Computed values

GaMe3-adsorbed clean Ru(0001) slab, coverage 0.99 per nm², reacted: split into GaCH3 (on Ru) and 2 × CH3 (on Ru), 2 Ga-C bonds opened
functional: r²SCAN+rVV10
remark: this method missed its lab check; other products may be lower
E_ads for reactive adsorption from the gas phase (negative if exothermic): -3.60 eV

H2S adsorbed on hydroxylated α-Al2O3(1-102), with 4.1 terminal OH and 4.1 bridging OH per nm², coverage 0.82 per nm², reacted: split into SH (on Al) and H (on O), 1 S-H bond opened
functional: r²SCAN+rVV10
remark: not checked against measurements; other products may be lower
E_ads for reactive adsorption from the gas phase (negative if exothermic): -1.61 eV

Zr(NMe2)4 adsorbed on hydroxylated rutile SnO2(110), with 4.7 terminal OH and 4.7 bridging OH per nm², coverage 0.78 per nm², reacted: ZrC8H26N4 (with H2 from the surface, on O)
functional: r²SCAN+rVV10
remark: not checked against measurements; depends on the slab's thickness; other products may be lower
E_ads for reactive adsorption from the gas phase (negative if exothermic): -3.48 eV

HBr adsorbate on the unpassivated Ta-terminated θ-TaN(0001) surface, coverage 1.12 per nm², reacted: split into Br (on Ta) and H (on Ta), 1 Br-H bond opened
functional: r²SCAN+rVV10
remark: this method missed its lab check; the surface is metastable, as it has a lower form; other products may be lower
E_ads for reactive adsorption from the gas phase (negative if exothermic): -4.64 eV

CF-adsorbed hydroxylated m-ZrO2 (-111) surface, 4.5 bridging OH groups/nm², coverage 0.75 per nm², reacted: split into CO (with O from the surface, on Zr) and F (on Zr), 1 C-F bond opened
functional: HSE06-D3//r²SCAN+rVV10
remark: not checked against measurements; other products may be lower
E_ads for reactive adsorption from the gas phase (negative if exothermic): -3.68 eV

SiH2 adsorbed on α-cristobalite SiO2(101) with 2.4 OSiMe3 and 2.4 OH per nm², coverage 0.61 per nm², reacted: SiCH5 (with CH3 from the surface, on Si)
functional: rev-vdW-DF2//r²SCAN+rVV10
remark: not checked against measurements; one of several forms of this termination; other products may be lower
E_ads for reactive adsorption from the gas phase (negative if exothermic): -2.46 eV

atomic O adsorbed on hydroxylated β-Ga2O3(010), with 5.8 terminal OH and 5.8 bridging OH per nm², coverage 0.73 per nm², reacted: O2H (with OH from the surface, on Ga)
functional: rev-vdW-DF2//r²SCAN+rVV10
remark: not checked against measurements; other products may be lower
E_ads for reactive adsorption from the gas phase (negative if exothermic): -2.24 eV

EtSH adsorbed on hydroxylated bixbyite Y2O3(111), with 3.1 bridging OH per nm², coverage 0.52 per nm², reacted: split into C2H5S (on Y) and H (on O), 1 S-H bond opened
functional: r²SCAN+rVV10
remark: not checked against measurements; other products may be lower
E_ads for reactive adsorption from the gas phase (negative if exothermic): -2.01 eV

trisilylamine adsorbed on bare CoSi2(111), ending in a Si-Co-Si trilayer, coverage 0.91 per nm², reacted: split into Si3NH7 (on Co and Si), H (on Co) and H (on Co and Si), 2 Si-H bonds opened
functional: rev-vdW-DF2
remark: not checked against measurements; other products may be lower
E_ads for reactive adsorption from the gas phase (negative if exothermic): -3.11 eV

Hf(MeCp)2Me(OMe) adsorbed on Mo(110), with half a layer of O in threefold hollows (2×1), coverage 0.55 per nm², reacted: split into HfC13H17O (on Mo and O) and CH3 (on Mo), 1 Hf-C bond opened
functional: vdW-DF2
remark: not checked against measurements; other products may be lower
E_ads for reactive adsorption from the gas phase (negative if exothermic): -1.54 eV

AlMe3 adsorbed on bare amorphous InGaZnO4, coverage 0.86 per nm², reacted: split into AlC2H6 (on O and Zn) and CH3 (on In), 1 Al-C bond opened
functional: RPBE-D3//r²SCAN+rVV10
remark: not checked against measurements; one small patch, and a learned potential made the glass; counts from the monomer, though the vapour can be largely dimers; other products may be lower
E_ads for reactive adsorption from the gas phase (negative if exothermic): -3.32 eV

F2 adsorbed on Si(100)-(2×1), with one NH2 and one H on each dimer, and every NH2 on the same side of the row, coverage 0.85 per nm², reacted: split into 2 × F (on Si), 1 F-F bond opened
functional: RPBE-D3//r²SCAN+rVV10
remark: not checked against measurements
E_ads for reactive adsorption from the gas phase (negative if exothermic): -7.54 eV

CF2 adsorbed on bare Al(111), coverage 0.91 per nm², reacted: split into CF (on Al) and F (on Al), 1 C-F bond opened
functional: rev-vdW-DF2
remark: the same calculation in r2SCAN+rVV10 missed its lab check; other products may be lower
E_ads for reactive adsorption from the gas phase (negative if exothermic): -3.67 eV

PH3/β-Si3N4(0001) (clean surface), coverage 0.67 per nm², reacted: split into PH2 (on Si) and H (on N), 1 P-H bond opened
functional: HSE06-D3//r²SCAN+rVV10
remark: not checked against measurements; the surface is metastable, as it has a lower form; other products may be lower
E_ads for reactive adsorption from the gas phase (negative if exothermic): -2.32 eV

SiMe3Cl adsorbed on hydroxylated hexagonal La2O3(0001), with 10.0 OH per nm², coverage 0.83 per nm², reacted: split into SiC3H9 (on O) and Cl (on La), 1 Si-Cl bond opened
functional: rev-vdW-DF2//r²SCAN+rVV10
remark: not checked against measurements; one of several forms of this termination; the surface is metastable, as it has a lower form; other products may be lower
E_ads for reactive adsorption from the gas phase (negative if exothermic): -2.13 eV

Ti(NMe2)4 adsorbed on bare anatase TiO2(101), coverage 0.52 per nm², reacted: split into TiC6H18N3 (on O and Ti) and C2H6N (on Ti), 1 Ti-N bond opened
functional: r²SCAN+rVV10
remark: not checked against measurements; other products may be lower
E_ads for reactive adsorption from the gas phase (negative if exothermic): -2.43 eV